At the optPBE-vdW level, Cu$_3$AsS$_4$ [I-42m, #121] shows a near-Fermi-level density of states (DOS, window half-width ≈ 0.4 eV) of 0.231 states/eV per atom.

According to LDA, Ir$_{Rh}$ in RhAl$_3$ [P4$_2$/mnm, #136] (1 in 8) has a near-Fermi-level density of states (DOS, window half-width ≈ 0.4 eV) of 0.222 states/eV per atom.

According to HSE12, Sn$_{i}^{0}$ in Au$_3$Ag$_7$Sn [P3m1, #156] (33-atom cell) has a near-Fermi-level density of states (DOS, window half-width ≈ 0.4 eV) of 0.235 states/eV per atom.

At the AM05 level, Ta$_{W}$ in NbW$_3$CN$_3$ [P-6m2, #187] (1 in 9) shows a near-Fermi-level density of states (DOS, window half-width ≈ 0.4 eV) of 0.322 states/eV per atom.

According to HSE12s, Nb$_{Zr}$ (site 2 of 2) in ZrMoN$_2$ [R-3, #148] (1 in 12) has a near-Fermi-level density of states (DOS, window half-width ≈ 0.4 eV) of 0.238 states/eV per atom.

According to vdW-DF3-opt2, Ir4SiGe [Pmn21] has a near-Fermi-level density of states (DOS, window half-width ≈ 0.4 eV) of 0.527 states/eV per atom.

At the r²SCAN level, Cu$_{Fe}$ (site 2 of 4) in Fe$_5$Co$_3$B$_8$ [Cm, #8] (1 in 10) (remark: doubtful: the cells may be in different spin or electronic states, so their differences needn't come from the stated change) shows a near-Fermi-level density of states (DOS, window half-width ≈ 0.4 eV) of 0.459 states/eV per atom, a spin polarization near E$_F$ of -25.96 %, a total magnetic moment per cell of 10.85 μB and a maximum spin magnetic moment on a single atom of 2.096 μB.

According to rev-vdW-DF2, Ba$_2$Ag$_4$Ga$_3$Al [C222, #21] has a near-Fermi-level density of states (DOS, window half-width ≈ 0.4 eV) of 0.593 states/eV per atom.

According to SOGGA, Ba$_2$Nb$_5$O$_9$ [P4/mmm, #123] has a near-Fermi-level density of states (DOS, window half-width ≈ 0.4 eV) of 0.198 states/eV per atom.

According to PBEsol, Ba$_{i}^{0}$ in Ba$_8$SrPt$_4$ [P-1, #2] (26-atom cell) has a near-Fermi-level density of states (DOS, window half-width ≈ 0.4 eV) of 0.741 states/eV per atom.

According to r²SCAN, Zr$_{10}$CrSb$_4$As [C2, #5] has a near-Fermi-level density of states (DOS, window half-width ≈ 0.4 eV) of 0.784 states/eV per atom.

According to LDA, Zn substituting for Mg in Mg2Sc6CO [Fm-3m] (1 in 6) has a near-Fermi-level density of states (DOS, window half-width ≈ 0.4 eV) of 0.956 states/eV per atom.

At the SCAN level, Au substituting for Ag in W4Ag [I4/m] (1 in 5) shows a near-Fermi-level density of states (DOS, window half-width ≈ 0.4 eV) of 0.717 states/eV per atom.

At the r²SCAN level, Hf$_{Y}$ in YCu$_2$Al$_3$ [P6/mmm, #191] (1 in 6) shows a near-Fermi-level density of states (DOS, window half-width ≈ 0.4 eV) of 0.266 states/eV per atom.

At the SCAN level, Au$_{Cu}$ in HfCu$_4$Al [F-43m, #216] (1 in 16) shows a near-Fermi-level density of states (DOS, window half-width ≈ 0.4 eV) of 0.408 states/eV per atom.

According to r²SCAN, Nb$_5$MoSn$_2$ [P-4m2, #115] has a near-Fermi-level density of states (DOS, window half-width ≈ 0.4 eV) of 0.953 states/eV per atom.

According to rMS-RPBEl, O$_{i}^{0}$ in BaVO$_2$H [P4/mmm, #123] (30-atom cell) has a near-Fermi-level density of states (DOS, window half-width ≈ 0.4 eV) of 0.255 states/eV per atom, a spin polarization near E$_F$ of 99.92 %, a total magnetic moment per cell of 12 μB and a maximum spin magnetic moment on a single atom of 1.851 μB.

According to PBEsol, Co$_2$PtAl$_3$ [P2/m, #10] has a near-Fermi-level density of states (DOS, window half-width ≈ 0.4 eV) of 0.462 states/eV per atom, an isotropic shear modulus μ (Hill approximation) of 98.85 GPa, a VRH-averaged elastic modulus E of 253.9 GPa, a Poisson's ratio (Hill) of 0.284, a longitudinal wave velocity of the polycrystalline aggregate of 6.091 km/s and a speed of sound (shear waves, polycrystal) of 3.345 km/s.

At the PBEsol level, Lu substituting for Sc in Sc2PdAu [P4/mmm] (1 in 16) shows a near-Fermi-level density of states (DOS, window half-width ≈ 0.4 eV) of 0.772 states/eV per atom.

According to vdW-DF2, a neutral Ga vacancy (6-fold site) in YPtGa4 [P21/m] (24-atom cell) has a near-Fermi-level density of states (DOS, window half-width ≈ 0.4 eV) of 0.330 states/eV per atom.

According to HISS, Cu$_{Zn}$ in Ti$_3$Zn$_2$O [P4$_1$32, #213] (1 in 8) has a near-Fermi-level density of states (DOS, window half-width ≈ 0.4 eV) of 0.608 states/eV per atom.

According to HSE12s, V$_{Pt}^{0}$ in PtGe$_2$ [P-1, #2] (36-atom cell) has a near-Fermi-level density of states (DOS, window half-width ≈ 0.4 eV) of 0.344 states/eV per atom.

According to MS-PBEl, Si$_{Al}$ (next to 12 Al) in NiAl$_7$ [Fm-3m, #225] (1 in 28) has a near-Fermi-level density of states (DOS, window half-width ≈ 0.4 eV) of 0.404 states/eV per atom.

According to HSE12, Sc4AgAuHgAl [C2/m] has a near-Fermi-level density of states (DOS, window half-width ≈ 0.4 eV) of 0.464 states/eV per atom.